{"formula": "gas-phase dissociative ionization e⁻ + NMe2Pr → (CH3)2NCH2CH2 + CH3⁺ + 2 e⁻", "case": "parent molecule: N,N-dimethylpropylamine", "xc": "PBE0-D3(BJ)//ωB97X-D3(BJ)", "reaction threshold energy from thermochemistry at 0 K [eV]": 13.66}
{"formula": "the gas-phase ion-pair formation e⁻ + WOCl4(C2H4) → WOCl3(C2H4)⁺ + Cl⁻ + e⁻", "xc": "PBE0-D3(BJ)//ωB97X-D3(BJ)", "remark": "not checked against measurements", "reaction threshold energy from thermochemistry at 0 K [eV]": 7.05}
{"formula": "gas-phase dissociative electron attachment e⁻ + iBu → iPr⁻ + CH2", "case": "parent molecule: isobutyl radical", "xc": "ωB97M-V//ωB97X-D3(BJ)", "remark": "not checked against measurements", "reaction threshold energy from thermochemistry at 0 K [eV]": 4.38}
{"formula": "the gas-phase ion-pair formation e⁻ + TiCl3I → TiCl2I⁺ + Cl⁻ + e⁻", "xc": "B2GP-PLYP-D3(BJ)//ωB97X-D3(BJ)", "remark": "not checked against measurements", "reaction threshold energy from thermochemistry at 0 K [eV]": 8.95}
{"formula": "gas-phase ion-pair formation e⁻ + GaCl2(Me-amd) → GaCl2⁻ + Me-amd⁺ (rearranged) + e⁻", "case": "Me-amd: N,N'-dimethylacetamidinato", "xc": "r²SCAN-D4//ωB97X-D3(BJ)", "remark": "not checked against measurements", "reaction threshold energy from thermochemistry at 0 K [eV]": 9.22}
{"formula": "gas-phase dissociative ionization e⁻ + Hf(NEtMe) → Hf⁺ + NEtMe + 2 e⁻", "xc": "B2GP-PLYP-D3(BJ)//ωB97X-D3(BJ)", "remark": "not checked against measurements; an atom's spin-orbit lowering may be too small", "reaction threshold energy from thermochemistry at 0 K [eV]": 10.50}
{"formula": "SnCl2Br + Cl⁺ + 2e⁻ channel in the electron ionization of gas-phase SnCl3Br", "xc": "CCSD(T)//ωB97X-D3(BJ)", "remark": "not checked against measurements", "reaction threshold energy from thermochemistry at 0 K [eV]": 16.46}
{"formula": "gas-phase dissociative electron attachment e⁻ + HfH(iPr)3 → Hf(iPr)3⁻ + H", "xc": "PBE0-D3(BJ)//ωB97X-D3(BJ)", "remark": "not checked against measurements", "reaction threshold energy from thermochemistry at 0 K [eV]": 3.09}
{"formula": "gas-phase dissociative ionization e⁻ + MoCp2H2 → MoCpH2⁺ (rearranged) + Cp + 2 e⁻", "xc": "r²SCAN-D4//ωB97X-D3(BJ)", "remark": "not checked against measurements", "reaction threshold energy from thermochemistry at 0 K [eV]": 11.51}
{"formula": "F⁻ + Mo(NH2)⁺ ion-pair channel of gas-phase MoF(NH2) under electron impact", "xc": "B2GP-PLYP-D3(BJ)//ωB97X-D3(BJ)", "remark": "not checked against measurements", "reaction threshold energy from thermochemistry at 0 K [eV]": 8.99}
{"formula": "gas-phase dissociative electron attachment e⁻ + GaH2(OMe) → GaH(OMe)⁻ + H", "xc": "ωB97M-V//ωB97X-D3(BJ)", "remark": "not checked against measurements", "reaction threshold energy from thermochemistry at 0 K [eV]": 1.81}
{"formula": "reaction Mo(SiH3)F5(g) + e⁻ → MoF5⁺(g) + SiH3(g) + 2e⁻", "xc": "ωB97M-V//ωB97X-D3(BJ)", "remark": "not checked against measurements", "reaction threshold energy from thermochemistry at 0 K [eV]": 11.20}
{"formula": "dissociative electron attachment to gas-phase Si(O)HBr yielding H⁻ and SiOBr", "xc": "B2GP-PLYP-D3(BJ)//ωB97X-D3(BJ)", "remark": "not checked against measurements", "reaction threshold energy from thermochemistry at 0 K [eV]": 2.88}
{"formula": "the gas-phase ion-pair formation e⁻ + SnMe(NH2)3 → SnMe(NH2)2⁺ + NH2⁻ + e⁻", "xc": "B2GP-PLYP-D3(BJ)//ωB97X-D3(BJ)", "remark": "not checked against measurements", "reaction threshold energy from thermochemistry at 0 K [eV]": 8.76}
{"formula": "dissociative electron ionisation of an isolated SiF(NCO) molecule into Si(NCO)⁺, atomic fluorine and 2 outgoing electrons", "xc": "B2GP-PLYP-D3(BJ)//ωB97X-D3(BJ)", "remark": "not checked against measurements", "reaction threshold energy from thermochemistry at 0 K [eV]": 13.15}
{"formula": "gas-phase dissociative electron attachment e⁻ + ReO2Me → ReO2⁻ + CH3", "xc": "ωB97M-V//ωB97X-D3(BJ)", "remark": "not checked against measurements", "reaction threshold energy from thermochemistry at 0 K [eV]": 0.86}
{"formula": "gas-phase dissociative electron attachment e⁻ + SiH3Et → SiH2Et⁻ + H", "xc": "B2GP-PLYP-D3(BJ)//ωB97X-D3(BJ)", "remark": "not checked against measurements", "reaction threshold energy from thermochemistry at 0 K [eV]": 2.77}
{"formula": "gas-phase dissociative ionization e⁻ + InH2(tBu) → InH2 + tBu⁺ + 2 e⁻", "xc": "B2GP-PLYP-D3(BJ)//ωB97X-D3(BJ)", "remark": "not checked against measurements", "reaction threshold energy from thermochemistry at 0 K [eV]": 8.95}
{"formula": "process ReF(g) + e⁻ → Re⁺(g) + F(g) + 2e⁻", "xc": "CCSD(T)//ωB97X-D3(BJ)", "remark": "not checked against measurements; includes a large, rough spin-orbit shift; a ground state's spin is unsure", "reaction threshold energy from thermochemistry at 0 K [eV]": 12.02}
{"formula": "the gas-phase ion-pair formation e⁻ + LaCl3(NHMe2) → LaCl3⁻ + HNMe2⁺ + e⁻", "xc": "B2GP-PLYP-D3(BJ)//ωB97X-D3(BJ)", "remark": "not checked against measurements", "reaction threshold energy from thermochemistry at 0 K [eV]": 8.26}
{"formula": "the gas-phase ion-pair formation e⁻ + NiCl2(SMe2) → NiCl(SMe2)⁺ + Cl⁻ + e⁻", "xc": "ωB97M-V//ωB97X-D3(BJ)", "remark": "not checked against measurements", "reaction threshold energy from thermochemistry at 0 K [eV]": 7.40}
{"formula": "the gas-phase dissociative ionization e⁻ + NHSiMe3 → (CH3)2SiNH + CH3⁺ + 2 e⁻", "case": "parent molecule: trimethylsilylaminyl radical", "xc": "CCSD(T)//ωB97X-D3(BJ)", "remark": "not checked against measurements", "reaction threshold energy from thermochemistry at 0 K [eV]": 11.55}
{"formula": "the gas-phase dissociative ionization e⁻ + ZrBr4 → ZrBr3 + Br⁺ + 2 e⁻", "xc": "B2GP-PLYP-D3(BJ)//ωB97X-D3(BJ)", "remark": "not checked against measurements", "reaction threshold energy from thermochemistry at 0 K [eV]": 16.00}
{"formula": "gas-phase ion-pair formation e⁻ + TeMe(NHMe) → Te(NHMe)⁺ + CH3⁻ + e⁻", "xc": "CCSD(T)//ωB97X-D3(BJ)", "remark": "not checked against measurements; a ground state's spin is unsure", "reaction threshold energy from thermochemistry at 0 K [eV]": 9.75}